amorphous HfO2 surface with an OH density of 6.7 nm⁻², reaction O-[C3H9Si]* + ZrCl4 → O-ZrCl3* + [C3H9Si]Cl at a full inhibitor layer of (dimethylamino)trimethylsilane (bound by SiMe3(NMe2) + H* → SiC3H9* + C2H7N; 2.5 per nm²), less one molecule per cell,, A = 1.19 nm², P = 10 Pa | transition-state theory on r2SCAN+rVV10 (remark: not checked against measurements; one patch of a glass that a learned potential made; with estimated vibrations) | log10 of the prefactor of the reaction from the adsorbed state in s⁻¹ at 250 °C: 13.1 | log10[k(250 °C)/s⁻¹] for the adsorbed precursor state reacting: -9.2
clean TiN(100), reaction CoCp2 → Co(C5H5)* + C5H5* (CoCp2 = bis(cyclopentadienyl)cobalt), lateral cell area: 1.16 nm² | optB88-vdW//r2SCAN+rVV10 (remark: not checked against measurements; a structure isn't fully relaxed; its electronic state is in doubt) | ΔE_rxn (separated reactants → adsorbed products, surface annealed): -2.84 eV
methylated amorphous SiO2 (a model of SiOCH), with 2.8 Si-CH3 and 1.4 OH per nm², (1,3-cyclohexadiene)(methylcyclopentadienyl)iridium adsorbed on a full inhibitor layer of (dimethylamino)trimethylsilane (bound by SiMe3(NMe2) + H* → SiC3H9* + C2H7N; 0.7 per nm²), 1.45 nm² cell | rev-vdW-DF2//r2SCAN+rVV10 (remark: not checked against measurements; one patch of a glass that a learned potential made; the slab may have a lower form) | adsorption energy for molecular (undissociated) adsorption, negative if favourable: -0.62 eV
clean W(110) surface, MoCl5 adsorbed on a full inhibitor layer of phenol (bound by phenol → C6H5O* + ½ H2; 2.7 per nm²), A = 1.48 nm², P = 10 Pa | transition-state theory on r2SCAN+rVV10 (remark: not checked against measurements; with estimated vibrations) | base-10 logarithm of the equilibrium fractional coverage of the intact adsorbate at 400 °C, without reactions: 0.0
bare Ru(0001), reaction Ru(tmm)(CO)3 → C7H5O3Ru* + H* (by C-H scission; Ru(tmm)(CO)3 = tricarbonyl(trimethylenemethane)ruthenium) at a full inhibitor layer of imidazole (bound by imidazole → C3H3N2* + ½ H2; 4.4 per nm²), less one molecule per cell,, 1.57 nm² cell | optB88-vdW//r2SCAN+rVV10 (remark: not checked against measurements; the top may be a constrained point on the way into the layer) | apparent activation energy relative to the separated reactants: 0.01 eV | Ea from the adsorbed state: 0.89 eV | ETS(inhibited) − ETS(uninhibited), each at its best site: 2.73 eV
clean Cu(111) surface, reaction Ru(EtCp)2 → C14H17Ru* + H* (by C-H scission; Ru(EtCp)2 = bis(ethylcyclopentadienyl)ruthenium) at a full inhibitor layer of isopropanol (bound by iPrOH → C3H7O* + ½ H2; 3.4 per nm²), A = 1.48 nm², P = 10 Pa | transition-state theory on r2SCAN+rVV10 (remark: not checked against measurements; the inhibitors move aside, over an unknown barrier; with estimated vibrations) | Arrhenius parameter Ea for the rate constant from the adsorbed state at 250 °C: 1.73 eV | log10 of the prefactor of the reaction from the adsorbed state in s⁻¹ at 250 °C: 13.9 | log10[k(250 °C)/s⁻¹] for the adsorbed precursor state reacting: -2.8 | log kb (base 10, backward reaction, s⁻¹) at 250 °C: 6.5 | log10 of the reactive uptake coefficient at 250 °C: -16.1